DFT results

Calculations on a (001) slab of Sc2O [I41/amd, No. 141] with r2SCAN meta-GGA yield a work function Φ of 3.08 eV.
Calculations on the (010) surface of AgSn2As3 [Cc] with r2SCAN+rVV10 yield a work function Φ of 4.71 eV.